Computed values

compound; symmetry; case; theory; remark; surface formation energy [J m-2]
tetragonal Pr2BiO2; I4/mmm; (101) face; DFT (r2SCAN); -; 0.76
Bi2Ti2O7; Fd-3m; (331) surface; DFT (r2SCAN); perhaps lowered by a distortion; 0.76
tetragonal Nd2ScSi2; P4/mbm; (211) face; DFT (r2SCAN); -; 1.26
trigonal Ti6Ge2C; P-3m1; (10-10) face; DFT (r2SCAN); -; 1.88
B2 CaCd; -; (111) face; DFT (r2SCAN); -; 0.75
L21 Fe2TiGa; -; (210) face; DFT (r2SCAN); perhaps lowered by a distortion; 1.86
hexagonal MoN; P6_3/mmc; (10-11) face; DFT (r2SCAN); -; 2.14
trigonal Ca6N3ClF2; P-3m1; (01-14) face; DFT (r2SCAN); -; 0.65
tetragonal Cu2TeCl; P4mm; (001) face; r2SCAN+rVV10; -; 0.15
cubic Zr6Cu16Al7; Fm-3m; (211) face; DFT (r2SCAN); -; 2.10
HfTiN2; P4/mmm; (110) surface; DFT (r2SCAN); -; 1.56
orthorhombic NaCdAlF6; Pnma; (010) face; DFT (r2SCAN); -; 0.58